gas-phase reaction TiCl3(NHEt) → TiCl3(NH2) + C2H4 by ωB97M-V//PBE0-D3(BJ) (remark: not checked against measurements) -> one-step enthalpic barrier at 298 K 299.3 kJ/mol, one-step Gibbs energy of the transition state relative to the reactants at 298 K and 1 bar 298 kJ/mol, one-step Gibbs energy of the transition state relative to the reactants at 500 K and 1 bar 297 kJ/mol, one-step Gibbs energy of the transition state relative to the reactants at 700 K and 1 bar 295 kJ/mol
gas-phase reaction HfCp2Cl2 + SiH(OSiH3)3 → Hf(Si(OSiH3)3)Cp2Cl + HCl, second reactant: a molecular model of a hydride; surface modeled: silica by ωB97M-V//ωB97X-D3(BJ) (remark: not checked against measurements) -> activation enthalpy at 298 K relative to the separated reactants on the singlet surface 197.5 kJ/mol
gas-phase reaction SiMe3(NMe2) + NH3 → SiMe3(NH2) + HNMe2 by r2SCAN-D4//PBE0-D3(BJ) (remark: not checked against measurements; the barrier from the reactants' complex may be much higher) -> HTS − ΣH(separated reactants) at 298 K, one step 121.8 kJ/mol
the gas-phase reaction WBr5 + SiH4 → WHBr4 + SiH3Br by ωB97M(2)//PBE0-D3(BJ) (remark: not checked against measurements; spin-orbit coupling is treated only roughly) -> HTS − ΣH(separated reactants) at 298 K, one step 58.2 kJ/mol
gas-phase reaction CoCp(CO) + cyclo[NHSiH2NHSiH2] → CoH(cyclo[NSiH2NHSiH2])Cp(CO), second reactant: a molecular model of a silazane ring of two Si; surface modeled: silicon nitride by r2SCAN-D4//ωB97X-D3(BJ) (remark: not checked against measurements; a structure keeps a stray imaginary mode) -> activation enthalpy at 298 K relative to the separated reactants on the singlet surface 24.4 kJ/mol
gas-phase protolysis Pt(CH3)2(cod) + HCOOH → Pt(HCOO)(CH3)(cod) + CH4, cod: 1,5-cyclooctadiene by ωB97M-V//ωB97X-D3(BJ) (remark: this method missed its lab check on activation energies) -> activation enthalpy at 298 K relative to the separated reactants on the singlet surface 72.5 kJ/mol
gas-phase reaction Zr(NMe2)4 + H2S → Zr(NMe2)3(SH) + HNMe2 by CCSD(T)//PBE0-D3(BJ) (remark: not checked against measurements; the reactants first form a complex; the barrier from the reactants' complex may be much higher) -> HTS − ΣH(separated reactants) at 298 K, one step -4.6 kJ/mol
SiHCl2 + CHF3 abstraction channel of the gas-phase SiH2Cl2 + CF3 reaction by ωB97M-V//ωB97X-D3(BJ) (remark: this method missed its lab check on activation energies) -> enthalpic barrier at 298 K from infinitely separated reactants along the doublet reaction path 19.6 kJ/mol
gas-phase reaction SiHMe3 + NH3 → SiMe3(NH2) + H2 by ωB97M(2)//PBE0-D3(BJ) (remark: not checked against measurements; the barrier from the reactants' complex may be much higher) -> HTS − ΣH(separated reactants) at 298 K, one step 180.2 kJ/mol
the gas-phase protolysis Ir(MeCp)(cod) + HI → Ir(cod)I + MeCpH, MeCpH: 1-methylcyclopentadiene, cod: 1,5-cyclooctadiene by r2SCAN-D4//ωB97X-D3(BJ) (remark: the same calculation in ωB97M-V missed its lab check on activation energies; the saddle lies below the separated products) -> activation enthalpy at 298 K relative to the separated reactants on the singlet surface 44.3 kJ/mol
the gas-phase reaction ZnBr2 + H2S → ZnBr(SH) + HBr by CCSD(T)//PBE0-D3(BJ) (remark: not checked against measurements; the saddle lies below the separated products; the barrier from the reactants' complex may be much higher) -> HTS − ΣH(separated reactants) at 298 K, one step 41.5 kJ/mol
exchange reaction Nb(CH3)3Cl2(g) + AlH3(g) → NbH(CH3)2Cl2(g) + AlH2(CH3)(g) by PBE0-D3(BJ)//ωB97X-D3(BJ) (remark: not checked against measurements; the saddle lies below the separated products) -> activation enthalpy at 298 K relative to the separated reactants on the singlet surface -65.6 kJ/mol
the gas-phase reaction ZnCl(NMe2) → ZnHCl + MeN=CH2 by ωB97M-V//PBE0-D3(BJ) (remark: not checked against measurements) -> one-step enthalpic barrier at 298 K 181.7 kJ/mol, one-step Gibbs energy of the transition state relative to the reactants at 298 K and 1 bar 182 kJ/mol, one-step Gibbs energy of the transition state relative to the reactants at 500 K and 1 bar 181 kJ/mol, one-step Gibbs energy of the transition state relative to the reactants at 700 K and 1 bar 179 kJ/mol
gas-phase reaction V(OtBu)4 + NH3 → V(NH2)(OtBu)3 + tBuOH by ωB97M-V//PBE0-D3(BJ) (remark: not checked against measurements; the barrier from the reactants' complex may be much higher) -> HTS − ΣH(separated reactants) at 298 K, one step 82.7 kJ/mol, single-step Gibbs energy of the transition state relative to separated reactants at 298 K and 1 bar 130 kJ/mol, single-step Gibbs energy of the transition state relative to separated reactants at 500 K and 1 bar 162 kJ/mol, single-step Gibbs energy of the transition state relative to separated reactants at 700 K and 1 bar 192 kJ/mol
gas-phase reaction Ta(NMe2)5 + H2 → TaH(NMe2)4 + HNMe2 by ωB97M-V//PBE0-D3(BJ) (remark: not checked against measurements) -> HTS − ΣH(separated reactants) at 298 K, one step 96.1 kJ/mol, single-step Gibbs energy of the transition state relative to separated reactants at 298 K and 1 bar 130 kJ/mol, single-step Gibbs energy of the transition state relative to separated reactants at 500 K and 1 bar 155 kJ/mol, single-step Gibbs energy of the transition state relative to separated reactants at 700 K and 1 bar 181 kJ/mol
gas-phase reaction InH2(NMe2) → InH3 + MeN=CH2 by PBE0-D3(BJ) (remark: not checked against measurements) -> one-step enthalpic barrier at 298 K 140.0 kJ/mol, molar entropy of activation for one step at 298 K and 1 bar 3 J/(mol K)